| Crystal | Symmetry | Case | Theory | Remark | Result |
|---|---|---|---|---|---|
| hydroxylated (-111) surface of monoclinic HfO2 (2.3 terminal OH/nm², 2.3 bridging OH/nm², 2.3 H2O/nm²) | - | Cl atom (in Cl3Si; bonded to Si, and to Hf of the surface; one of 2 alike) of reacted SiCl4 (split into Cl3Si (on Hf and O) and Cl (with no bond to the surface)), surface concentration Γ = 0.76 nm⁻² | r2SCAN+rVV10 | other products may be lower | chlorine–silicon bond length 2.20 angstrom; adsorbate–substrate bond distance d(Cl–Hf) 2.73 angstrom; vertical offset Δz from the highest non-H atom of the pre-adsorption surface 0.5 angstrom |
| Sn–N bond-breaking step in wet etching of surface-oxidized tin nitride by aqueous H2O2 (SnF3-NHSn(OH)3 cluster, no O–O scission) | - | plus 3 explicit H2O, etchant conc. 1 M, route beginning with attachment of the incoming group to the metal | ωB97M-V/C-PCM//B3LYP-D4 | this method missed its lab check; the metal has fewer neighbors than in many solids, so may react far more easily than its film; the metal may hold too few waters; ωB97M-V's barriers on metals are below measured ones; forms with a further bridge, which can be much lower, were left out | Gibbs energy of activation at 25 °C taken as the largest increase from the reactants or any preceding minimum 86.6 kJ/mol; log10 of the reaction rate per bond in 1/s from the Eyring equation at 25 °C with 1 M etchant -2.4 |
| conversion of aqueous [Ga(C5H7O2)(H2O)4]²⁺ to [Ga(C5H7O2)2(H2O)2]⁺ with uptake of one C5H7O2⁻ and loss of 2 H2O | - | ligand, in any protonation state: acetylacetonate | ωB97M-V/C-PCM//B3LYP-D4 with no outer waters | the same calculation in ωB97M-V/SMD missed its lab check | log10 of the stability constant at 25 °C 27.8 |
| amorphous SiO2 surface at a coverage of 4.1 OH per nm² | - | C atom (in C6H16N2Zr; bonded to 3 H and N; one of 2 alike) of the adsorbed product of the step O-H* + O-Zr(NEtMe)3* → (O)2Zr(NEtMe)2* + HNEtMe (earlier: Zr(NEtMe)4 binds at O-H and loses NEtMe as HNEtMe), surface concentration Γ = 0.69 nm⁻² | HSE06 ΔSCF on r2SCAN+rVV10 geometries | not checked against measurements; one small patch, and a learned potential made the glass; the surface is metastable, as it has a lower form; the product may have lower forms | C 1s core-level binding-energy shift relative to C bonded to 3 H and N in gaseous Zr(NEtMe)4, averaged over 4 such atoms 0.02 eV |
| Ru(0001) surface with a 1/4 ML p(2×2) oxygen adlayer in hcp hollow sites | - | N atom (bonded to 2 C and Hf; N-C 1.45 to 1.46 Å, N-Hf 2.06 Å) of intact adsorbed Hf(NEt2)4, surface concentration Γ = 0.57 nm⁻² | RPBE ΔSCF on r2SCAN+rVV10 geometries | not checked against measurements; a charge-transfer final state, so the main line may lie higher | core-level N 1s binding-energy shift (relative to N bonded to 2 C and Hf in gaseous Hf(NEt2)4, after adding the adsorbate-free surface's work function) -0.31 eV |
| TaN | Fm-3m | free-standing 0.38 nm thick (111) film, 3 atomic layers, both faces Ta-terminated, 300 K, current along [1-21] | DFT-r2SCAN | not checked against measurements | ballistic electrical conductance per unit transverse length 5.70 G₀/nm; ballistic conductance per unit area 1.16 ×10¹⁵ S/m²; ballistic G/A as a fraction of the bulk value 0.701; conductivity normalised by its bulk value at the same constant τ 0.446 |
| a Si dangling bond (backed by three Si) near the interface of HfO2 on Si(001) | - | 0.7 Å into the Si from interface 2, the lower (001) face of Si against HfO2, total charge 0, reaction: Si• + H2S → Si-SH + H | RPBE | one path at one site in one model; a route with other bond changes is lower; the released atom ends up bonded, not free; not checked against measurements | saddle-point energy relative to the neutral dangling bond and H2S at infinite separation 1.36 eV |
| 4H-silicon carbide | - | P-for-Si substitution complexed with a C vacancy defect, C(k) and Si(k) sites, spin moment 0 μB in the +1 charge state and 1 μB in the 0 charge state, with the +1 state in a metastable geometry | HISS | such values missed their lab check | luminescence band width at 0 K for capture of a hole by the defect with charge 0 0.38 eV |
| zinc oxide (ZnO) | - | Cu-for-Zn substitution complexed with a Mg-for-Zn substitution, charge 0, spin 1/2, about C1 symmetry, nucleus: O with 3 Zn at 1.96 to 1.97 Å and 1 Cu at 1.99 Å, 1.99 Å from the atom with the most spin | r2SCAN on HSE06 geometries | - | oxygen-17 quadrupole coupling constant (QCC) -1.05 MHz; net unpaired spin inside the atomic Voronoi polyhedron 0.041 electrons |
| pristine Si0.5Ge0.5(100) with buckled dimers in a p(2×2) arrangement | - | Si atom (bonded to 2 N and 2 C) of intact adsorbed SiMe2(NMe2)2, surface concentration Γ = 0.82 nm⁻² | r2SCAN on r2SCAN+rVV10 geometries | one random arrangement of the alloy; at best metastable, as a reacted form is lower | Bader atomic charge q(Si) in the electronic ground state 2.90 e; final-state Bader charge of Si, including the core-hole charge 2.26 e; Bader electrons gained by the adsorbate upon core-hole creation (overestimates the charge transfer) 0.16 |
| AlN(0001), with OH on three in four of the top Al atoms and H2O on the rest, after adsorbing 1.0 HF per nm² | - | 1.00 nm² cell | r2SCAN+rVV10 | a rebuilt layer, which a real surface needn't reach; from a provisional projection; the polar slab has an unscreened field; the starting surface has a lower form | mean F-Al ICOHP for added F bonded to 1 Al -7.39 eV; average F–Al ICOBI of added F atoms coordinated to 1 Al 0.61 |
| rutile SnO2 | P42/mnm | Tc on Sn's site, charge 0, spin 3/2, about D2h symmetry, nucleus: Sn with 6 O at 2.06 to 2.07 Å, 3.71 Å from the atom with the most spin, mean of 4 alike, the lower in isotropic coupling's size of 2 such | DD-PBE0 on HSE06 geometries | - | net unpaired spin inside the atomic Voronoi polyhedron 0.003 electrons |
| Ir(acac)(CO)2* → Ir(acac)(CO)* + CO* on Ir(211) (Al precoverage 4.4 nm⁻²) | - | 1.82 nm² cell, acac: acetylacetonate | harmonic transition-state theory on rev-vdW-DF2 | this method missed its lab check on clean surfaces' barriers; an adsorbed state may be short-lived; only an estimate, as no saddle converged; may be too fast, as any rise to the separated fragments isn't counted | log10 of the forward rate constant in s⁻¹ at 200 °C 2.2; log10 of the forward rate constant in s⁻¹ at 300 °C 3.9; log10 of the forward rate constant in s⁻¹ at 400 °C 5.0 |
| alpha-alumina | R-3c, #167 | Ca-for-Al substitution complexed with a Zr-for-Al substitution, charge +1, spin 1/2, about C1 symmetry, nucleus: Zr with 6 O at 2.01 to 2.09 Å, part of the defect, 5.37 Å from the atom with the most spin | r2SCAN on HSE06 geometries | the isotropic part lacks core polarization; in a test radical the isotropic part was over 25% off the all-electron value | ⁹¹Zr anisotropic hyperfine coupling constant b (A∥ = a + 2b) -0.06 MHz |
| an extra F atom in amorphous WN | - | mean over cells, at the most stable site | DFT-r2SCAN | a most stable site has a host atom moved to another place, and a lower one may have been missed; a learned potential made the glass | nearest-neighbour count of F 4.7 |
| MgZnO2 (space group 26, Pmc2₁) with an Nb concentration of 6.6×10²⁰ cm⁻³ on Zn sites (3.12% of them) | - | neutral dopants arranged periodically in an ordered alloy, fixed undoped r2SCAN cell, without spin-orbit interaction | LAK on r2SCAN geometries | not checked against measurements | doping-induced valence band edge shift (aligned at the host cores) -0.013 eV; band-unfolding weight of the VBM state 92 %; Nb character of the VBM 0.0 %; minority-spin VBM minus majority-spin VBM 0.001 eV; CBM shift upon doping, with host-core alignment -0.009 eV; spectral weight retained by the conduction band edge 83 % |